DFT results

Formula  Space group  Theory  Remark  Result
Cr3MnGa2  P4mm  DFT-LDA  -  V/N 12 Å3/atom
MgHgZn₂Se₄ (magnesium mercury zinc selenide)  P3m1, #156  BEEF-vdW  -  formation energy per atom -0.7 eV atom⁻¹
BaCdO₂ (barium cadmium oxide)  P3₁21, #152  CAM-B3LYP  -  calculated band gap 5.9 eV
In₄B₃Sb₃As₄  R3m, #160  DFT (PBEsol)  without LO-TO splitting  top zone-centre optical mode 613 cm-1